r²SCAN+rVV10 run on K4BiF (Cmcm) finished: mean Bader basin volume (K) = 24.8 Å³, mean Bader basin volume (Bi) = 81.5 Å³, mean Bader basin volume (F) = 18.2 Å³
r²SCAN+rVV10 shifted to the HSE06 gap run on ZnIn2Cl8 (C2/m) finished: refractive index at 589 nm (at 37° from a) = 1.85, refractive index at 589 nm (along b) = 1.87, refractive index at 589 nm (at 19° from c) = 1.90
DFT-r2SCAN run on BiGaO3 (P21/c) finished: field gradient Vzz (Bi) = -43.6 ×10²¹ V/m², field gradient's asymmetry (Bi) = 0.44, quadrupole coupling size (Bi) = 445 MHz, highest NQR line (Bi) = 73.0 MHz, field gradient Vzz (Ga) = 7.91 ×10²¹ V/m², field gradient's asymmetry (Ga) = 0.31
r²SCAN+rVV10 run on B2S2O9 (C2) finished: quadrupole coupling size (S) = 9.54 MHz, highest NQR line (S) = 4.80 MHz